Simulation summary

compound, space group, system, theory, remark, lattice strain Δd/d_0 of the (001) planes [%]
Y2ScInN4, P4/mmm, -1.5% (001) biaxial strain, DFT (r2SCAN), -, 0.924
AgBS2, I-42d, -1% (001) biaxial strain, DFT (r2SCAN), -, 1.491
ZrTiPt2Si2, P-4m2, -1.5% (001) biaxial strain, DFT (r2SCAN), -, 1.712
Al2GeSe, I-42d, +1% (001) biaxial strain, DFT (r2SCAN), -, -0.923
Ge2STe3, Cm, +1.6% (001) biaxial strain, r2SCAN+D3(BJ), doubtful: a label or description may not fit the structure that was computed, 0.171
Rh5Zn, P4/mmm, +0.8% biaxial strain in the (001) plane, DFT (r2SCAN), -, -0.946
chalcopyrite BeGeN2, -, +0.8% (001) biaxial strain, DFT (r2SCAN), -, -0.631
stannite-type CuMn2InSe4, -, -0.75% (001) biaxial strain, hybrid DFT (HSE06), -, 0.939
KRb3Sr4Bi4, I4mm, +1.2% biaxial strain in the (001) plane, hybrid DFT (HSE06), -, -1.101
Ta5Rh, P4/mmm, -2% (001) biaxial strain, DFT (r2SCAN), -, 2.511
SnSi2, I41/amd, -2.25% biaxial strain in the (001) plane, DFT (r2SCAN), -, 1.712
SrRu2GeAs, I4mm, +1% biaxial strain in the (001) plane, DFT (r2SCAN), -, -0.991
chalcopyrite zinc tin diarsenide, -, +0.5% (001) biaxial strain, hybrid DFT (HSE06), -, -0.455
Sc2GaAlN4, P4/mmm, -1.2% biaxial strain in the (001) plane, hybrid DFT (HSE06), -, 0.907
LiCu2BiS4, I-42m, +1.5% (001) biaxial strain, DFT (r2SCAN), -, -1.922
InGaAl2N4, P-42m, +2% (001) biaxial strain, DFT (r2SCAN), -, -2.354
Ga6P2As3Sb, P-4m2, +2% (001) biaxial strain, hybrid DFT (HSE06), -, -1.725
Sn3Si7, I-4m2, -1.5% (001) biaxial strain, DFT (r2SCAN), -, 1.226
Ni2CuSn, I4/mmm, +2% (001) biaxial strain, DFT (r2SCAN), -, -3.604
YNiHgGe2, I-4m2, +1.5% (001) biaxial strain, DFT (r2SCAN), -, -1.533
BeZn3Te4, I-42m, -2% biaxial strain in the (001) plane, DFT (r2SCAN), -, 1.993
GaAlN2, P-4m2, +1.6% (001) biaxial strain, DFT (r2SCAN), -, -1.809
NaIn3P2Te2, P-4m2, -1% (001) biaxial strain, hybrid DFT (HSE06), -, 0.954
ZnN6, C2, -1.6% (001) biaxial strain, DFT (r2SCAN), -, 1.040